surface reaction CHCHC_ads → CHC_ads + CH_ads on Ir(211) with an O precoverage of 5.5 × 10¹⁴ atoms/cm², 1.09 nm² cell | rev-vdW-DF2 | TS bond distance of the cleaving C–C bond 2.06 Å | absolute value of the transition-state imaginary frequency, frozen slab 340 cm-1 | Q_ads^TS (Bader, net) -0.53 e | ΔZPE‡ (forward) -0.08 eV